crystal  symmetry  system  theory  remark  result
rutile TiO2  P42/mnm  Ga on Ti's site  r²SCAN  -  nearest-neighbour Ga–O distance, charge state +1 1.85 angstrom; distance of the Ga atom from the lattice site, charge +1 0.26 angstrom; nearest-neighbour Ga–O distance, charge state 0 1.96 angstrom; distance of the Ga atom from the lattice site, charge 0 0.03 angstrom; nearest-neighbour Ga–O distance, charge state -1 1.97 angstrom; distance of the Ga atom from the lattice site, charge -1 0.00 angstrom
tausonite (strontium titanium trioxide)  -  substitutional Ga on the Sr site  DD-RSH-CAM  -  nearest-neighbour Ga–O distance, charge state +1 1.92 angstrom; distance of the Ga atom from the lattice site, charge +1 1.09 angstrom; nearest-neighbour Ga–O distance, charge state -1 2.67 angstrom; distance of the Ga atom from the lattice site, charge -1 0.12 angstrom
YAG (Y3Al5O12)  Ia-3d  Ga on Al's site, on the 24d site with 4 O neighbours at a mean 1.77 Å  DD-RSH-CAM  this charge state isn't settled  nearest-neighbour Ga–O distance, charge state +2 1.74 angstrom; distance of the Ga atom from the lattice site, charge +2 0.76 angstrom; nearest-neighbour Ga–O distance, charge state +1 1.83 angstrom; distance of the Ga atom from the lattice site, charge +1 0.01 angstrom; nearest-neighbour Ga–O distance, charge state 0 1.83 angstrom; distance of the Ga atom from the lattice site, charge 0 0.00 angstrom
monoclinic zirconium(IV) oxide  -  substitutional Ga on the Zr site  r²SCAN  this charge state isn't settled  nearest-neighbour Ga–O distance, charge state -2 1.95 angstrom; distance of the Ga atom from the lattice site, charge -2 0.19 angstrom
ceria (ceric oxide)  -  substitutional Ga on the Ce site  DD-RSH-CAM  -  nearest-neighbour Ga–O distance, charge state +3 1.90 angstrom; distance of the Ga atom from the lattice site, charge +3 0.93 angstrom; nearest-neighbour Ga–O distance, charge state +2 1.91 angstrom; distance of the Ga atom from the lattice site, charge +2 0.88 angstrom; nearest-neighbour Ga–O distance, charge state +1 1.94 angstrom; distance of the Ga atom from the lattice site, charge +1 0.71 angstrom
orthorhombic HfZrO4 (hafnium zirconate)  Cmmm, #65  substitutional Ga on the Hf site  DD-RSH-CAM  this charge state isn't settled  nearest-neighbour Ga–O distance, charge state -3 2.29 angstrom; distance of the Ga atom from the lattice site, charge -3 0.00 angstrom
cubic scandium sesquioxide  Ia-3, #206  substitutional Ga on the Sc site, on the 8a site with 6 O neighbours at a mean 2.12 Å  r²SCAN  -  nearest-neighbour Ga–O distance, charge state 0 2.03 angstrom; distance of the Ga atom from the lattice site, charge 0 0.00 angstrom; nearest-neighbour Ga–O distance, charge state -2 2.34 angstrom; distance of the Ga atom from the lattice site, charge -2 0.25 angstrom
rutile tin(IV) oxide  P4_2/mnm, #136  substitutional Ga on the Sn site  r²SCAN  -  nearest-neighbour Ga–O distance, charge state +1 1.87 angstrom; distance of the Ga atom from the lattice site, charge +1 0.31 angstrom; nearest-neighbour Ga–O distance, charge state 0 1.93 angstrom; distance of the Ga atom from the lattice site, charge 0 0.14 angstrom